DFT results

1. CsPbTlCl6 in P312, -1% biaxial strain in the (11-20) plane: r2SCAN V/N 37.8 Å^3/atom
2. SiGe5N8 in Cc: PBEsol frequency of the lowest Γ-point optical mode (negative values denote imaginary frequencies) 114.3 cm⁻¹, mean electronic dielectric constant ε∞ 5.029, zero-frequency electronic refractive index (directional average) 2.243